First-principles data

crystal; symmetry; case; theory; work function Φ [eV]
(130) orthorhombic CaV4O6 surface; Cmcm, orthorhombic; -; r2SCAN meta-GGA; 2.28
(0001) rhombohedral InAlO2 surface; R-3m, rhombohedral; -; r2SCAN meta-GGA; 3.88
(011) monoclinic BaRh2Si2 surface; P2_1/c, monoclinic; -; r2SCAN meta-GGA; 2.49
(102) tetragonal BaAgGa6 surface; P4/mmm, tetragonal; -; r2SCAN meta-GGA; 3.97
(131) monoclinic Pr3Bi2Te surface; C2/c, monoclinic; -; r2SCAN+rVV10; 3.36
Ca3Pd2Ga2; Pbcm; (110) surface; r2SCAN meta-GGA; 3.12
(031) orthorhombic RuIr2 surface; Immm, orthorhombic; -; r2SCAN meta-GGA; 5.34
YPdAu2; P4/mmm; (111) surface; r2SCAN meta-GGA; 4.05
Sc2NiAs; P21/m; (012) surface; r2SCAN+rVV10; 3.70
(10-10) rhombohedral Mn2Fe5Al surface; R-3m, rhombohedral; -; r2SCAN meta-GGA; 3.99
GaTi8N4; I4/m; (110) surface; r2SCAN meta-GGA; 3.68
(103) tetragonal Cu2Ag3 surface; P4/nmm, tetragonal; -; r2SCAN meta-GGA; 4.35
(100) monoclinic La2UTc2 surface; C2/c, monoclinic; -; r2SCAN+rVV10; 2.98
(310) monoclinic VW2Mo2 surface; C2/m, monoclinic; -; r2SCAN meta-GGA; 4.37
Sc2ZrN3; P-3m1; (01-12) surface; r2SCAN meta-GGA; 2.15
(112) orthorhombic VW2B4 surface; Immm, orthorhombic; -; r2SCAN meta-GGA; 4.73
PaHfCo2; P21/m; (012) surface, no spin; r2SCAN meta-GGA; 3.77
(11-23) hexagonal Cu2HfGa surface; P6_3/mmc, hexagonal; -; r2SCAN meta-GGA; 4.15
(111) orthorhombic Sc2SbS surface; Pnma, orthorhombic; -; r2SCAN meta-GGA; 2.94
(10-10) hexagonal Zr5ZnSn3 surface; P6_3/mcm, hexagonal; -; r2SCAN meta-GGA; 4.36
(001) monoclinic Nb2PtTe6 surface; C2/m, monoclinic; -; r2SCAN+rVV10; 5.15
Y3AlN; Pm-3m; (110) surface; r2SCAN meta-GGA; 2.63
(100) CsCl-type ZrRu surface; -; -; r2SCAN meta-GGA; 3.34
(012) orthorhombic Nb8Ru surface; Fmmm, orthorhombic; -; r2SCAN+rVV10; 3.70